| Crystal | Symmetry | Case | Functional | Lowest optical phonon at the zone centre (negative if imaginary) [cm⁻¹] |
|---|---|---|---|---|
| Co2Ga3 | P-3m1 | - | DFT-PBEsol | 137.0 |
| SnO2 | Ibam | at 6 GPa | rVV10 | 88.42 |